compound & symmetry & system & functional & remark & result \\
\hline
Pt4Ni & I4/m & (110) surface, 8.6 Å film & GGA-PBEsol & - & work function 5.5 eV \\
RuNiCu2 & No. 160 & - & HSE & doubtful: the cells may be in different spin or electronic states, so their differences needn't come from the stated change & N(E) within ~0.2 eV of EF 0.530 states/eV per atom \\
In4HfSn2O12 & P1 & - & GGA-PBEsol & - & median optical transition energy 7.913 eV; ΔH_mix relative to In4Sn3O12 (P1) and In4Hf3O12 (P1) -5.476 meV/atom \\
IrNiCu2Ag3 & No. 8 & - & r²SCAN & - & N(E) within ~0.4 eV of EF 0.735 states/eV per atom; ΔH_mix relative to IrNiCu5 (Cm) and IrNiAg5 (Cm) 70.21 meV/atom \\
LiLuSTe (11-20) & No. 156 & d_slab = 6.1 Å & GGA-PBEsol & - & CBM depth below vacuum 3.3 eV \\
Y3Sc2InN6 & No. 65 & - & HSE & - & theoretical lowest direct band-gap energy E_dir 1.604 eV \\
Sc3BiS6 & P21/m & - & r²SCAN & - & effective mass of electrons 1.20 m₀ \\
AgIn2SbTe2 & I-4m2 & - & GGA-PBEsol & - & G_VRH 15.97 GPa; polycrystalline Young's modulus (Hill) 42.70 GPa; C11 69.44 GPa; C12 24.98 GPa; C13 36.99 GPa; C33 56.76 GPa \\
Ag15InSn4 & No. 123 & - & vdW-DF3-opt1 & doubtful & N(E) within ~0.4 eV of EF 0.335 states/eV per atom \\
Ru2CoAl3 & No. 139 & - & mBEEF & doubtful: it includes the strain energy of another functional's geometry & enthalpy of formation -0.8 eV per atom \\
Pd2Au & No. 15 & - & OFR2 & - & theoretical VBM–CBM gap 0.0 eV \\
LaYFe2CGe2 (010) & No. 8 & d_slab = 10.0 Å & GGA-PBEsol & - & specific surface energy 2.0 J/m^2 \\
HfAs & No. 160 & neutral C interstitial (C_i), supercell of 28 atoms & HISS & - & N(E) within ~0.4 eV of EF 0.190 states/eV per atom \\
RhPt2 & No. 139 & - & GGA-PBEsol & - & N(E) within ~0.4 eV of EF 1.581 states/eV per atom \\
Sr3ZrAl2O9 & P-3m1 & Zn substituting for Al, 1 in 4 & HSE & - & N(E) within ~0.4 eV of EF 0.452 states/eV per atom \\
CaZnGe & P63/mmc & neutral Zn-on-Ge antisite, 24-atom cell & r²SCAN & - & N(E) within ~0.4 eV of EF 0.248 states/eV per atom \\